| Formula | Space group | System | Functional | Remark | Result |
|---|---|---|---|---|---|
| UPdSb$_{2}$ | P4/nmm | - | LDA | not the ground state | heat of formation -0.36 eV atom⁻¹ |
| CI$_{2}$Se$_{4}$ | Pna2$_{1}$ | under an applied pressure of 4 GPa | r2SCAN+D3(BJ) | - | directional harmonic mean hole mass ⟨1/m$_{h}$*⟩⁻¹ 1.462 mₑ |
| Tl$_{2}$VSCl$_{5}$ | I4mm | in the Tl$_{2}$TaSCl$_{5}$ lattice | LAK | - | electron effective mass 2.40 mₑ |
| AgPd7Al8 | Cm | - | r2SCAN | - | average distance from the Ag site to its 12 nearest neighbors 2.848 Å |
| Zr$_{4}$AlIn | Pmma | - | r2SCAN | - | calculated band gap E$_{g}$ 0.00 eV |
| ZrTa$_{2}$W$_{8}$ | C2/m | - | EAM (force field) | - | isotropic shear modulus μ (Hill approximation) 121.0 GPa; aggregate Young's modulus Y (VRH) 314.0 GPa; Voigt-Reuss-Hill Poisson ratio ν$_{VRH}$ 0.297; polycrystalline longitudinal elastic wave velocity v$_{l}$ 4.891 km s⁻¹; polycrystalline shear wave velocity 2.628 km s⁻¹; Debye temperature Θ$_{D}$ from the average sound velocity 342.7 K |
| Pt$_{4}$Te | P$\bar{4}$2$_{1}$c | - | HSEsol | doubtful: the average over energy may be far from the value at the Fermi level itself, and can even change the other way | near-Fermi-level density of states (DOS, window half-width ≈ 0.2 eV) 0.357 states/eV per atom |
| KSe$_{3}$ | C2 | - | PBEsol | - | calculated band gap E$_{g}$ 1.28 eV |
| Zn3S2Se | P63mc | at 8 GPa | PBEsol | - | volume change -8.559 % |
| HfZr$_{2}$Pd$_{4}$As$_{4}$ | Pm | - | TPSS | - | R(589 nm) 51.83 %; refractive index n (λ = 589 nm) 3.697; optical constant k at λ = 589 nm 2.939; refractive index n (λ = 193 nm) 1.907; optical constant k at λ = 193 nm 2.028 |
| MgCdCu$_{2}$O$_{4}$ | Cmmm | - | EV93 | - | near-Fermi-level density of states (DOS, window half-width ≈ 0.2 eV) 0.406 states/eV per atom |
| Sc$_{4}$IrAu$_{2}$Zn | R$\bar{3}$m | - | PET-OMAD-S (machine-learned potential) | - | bulk modulus 111 GPa |
| GaAlPAs | Pmm2 | under an applied pressure of 1.5 GPa | GW (G0W0@r2SCAN) | - | calculated band gap E$_{g}$ 1.94 eV |
| NdNi4Cu intermetallic | Cmmm, orthorhombic | +1.5% (001) biaxial strain, out-of-plane dimension fixed | PBEsol | - | avg. NN distance r$_{NN}$ 2.485 Å; longest Nd–X distance (X = first-shell neighbor) 3.166 Å |
| Ta4AuC2As | P-6m2 | -0.8% biaxial strain in the (0001) plane | r2SCAN | doubtful: the average over energy may be far from the value at the Fermi level itself, and can even change the other way | near-Fermi-level density of states (DOS, window half-width ≈ 0.2 eV) 0.355 states/eV per atom |
| BaLa$_{2}$Co | R$\bar{3}$m | - | PBEsol | - | heat of formation -0.03 eV atom⁻¹ |